Task: estimate the DFT-r2SCAN result for hexagonal TiCr₂GaC₂ [P6₃/mmc] (spin-paired calculation).
Answer: density 6.38 g/cm³, E_coh per atom 5.29 eV per atom and Fermi-level density of states 0.673 per eV per atom

Task: estimate the r2SCAN+U result for tetragonal Nb₂VO₆ [P4₂/mnm].
Answer: density 5.32 g/cm³ and E_compound − E_competing phases -20 meV/atom

Q: What does r2SCAN+rVV10 give for Pd2O(SO4) [P2/m]?
A: The density is 5.48 g/cm³, the E_compound − E_competing phases is 24 meV/atom, the E_coh per atom is 4.23 eV per atom and the Fermi-level density of states is 0.05 per eV per atom.

Task: estimate the r2SCAN+rVV10 result for trigonal Cu₂HgSn₂O₄ [P-3m1].
Answer: density 7.35 g/cm³, E_compound − E_competing phases 373 meV/atom, E_coh per atom 3.97 eV per atom and Fermi-level density of states 0.15 per eV per atom

Q: What does DFT-r2SCAN give for Ta2VN5 [Pnma]?
A: The density is 8.20 g/cm³, the E_compound − E_competing phases is 111 meV/atom and the E_coh per atom is 6.64 eV per atom.

Q: What does DFT-r2SCAN give for cubic Lu₂O₃ (spin-paired calculation)?
A: The density is 9.51 g/cm³ and the E_coh per atom is 7.30 eV per atom.
Experiment gives Lu2O3 (cubic, Ia-3) a density of 9.42 g/cm³ (293 K).

Q: What does DFT-r2SCAN give for trigonal Na₂Ba₉Ni₄O₁₈ [P321]?
A: The density is 6.08 g/cm³, the E_compound − E_competing phases is 41 meV/atom and the E_coh per atom is 4.84 eV per atom.

Q: What does DFT-r2SCAN give for GaZrO4 [P-1]?
A: The density is 5.38 g/cm³, the E_compound − E_competing phases is 96 meV/atom and the E_coh per atom is 5.96 eV per atom.